First-principles data

When the (010) face of MnP-type palladium monogermanide (Pnma) (7.2 Å thin film) is calculated with PBEsol, the work function is 4.55 eV.
We ran PBE on the (001) face of rock-salt zirconium carbide (4.7 Å thin film) and found that its mean distance to the nearest neighbour is 2.211 Å, its distance between the film's outermost nuclei is 2.211 Å and its shortest distance between two atoms is 2.211 Å.
We ran HSE06 on AlB2P3 (Cmc21) and found that its computed widest gap near the Fermi level is 1.797 eV and its computed gap between filled and empty levels is 1.797 eV.
We ran r2SCAN on a neutral vacancy on the Al sublattice (next to 6 Al and 6 Nb) in Al2Nb3HfC2 (P3m1) (32-atom host supercell, chemical potentials taken from the elemental phases) and found that its defect formation energy is 3.13 eV.
We ran r2SCAN+rVV10 on the (010) face of AlMo3 (Immm) (8.8 Å thin film) and found that its density of states within about 0.2 eV of the Fermi level is 0.805 states/eV per atom.
When a nanosheet of arsenic triselenide (C2/m) (1L) is calculated with HSE03, the ionization energy is 5.48 eV.
When a nanosheet of BiSbSeTe2 (R3m) (1L) is calculated with optB88-vdW, the energy of formation is -0.17 eV/atom.
When Ta2LiNaO6 (R3) is calculated with LDA (remark: doubtful), the mean electron mass is 0.87 m_e.
When a sheet of C (Fmmm) (1 layer) is calculated with r2SCAN+rVV10, the cleavage energy is 0.37 J/m2.
When a nanosheet of CuLiBr2 (P-4m2) (2 monolayers) is calculated with PBE+D3(BJ)+SOC, the ionization energy is 5.42 eV.
When SiGe5N8 (Pm) is calculated with r2SCAN, the computed widest gap near the Fermi level is 3.016 eV and the computed gap between filled and empty levels is 3.016 eV.
We ran PBE on the (001) surface of scheelite-type PbWO4 (I41/a) (6.0 Å film) and found that its electron affinity is 3.28 eV.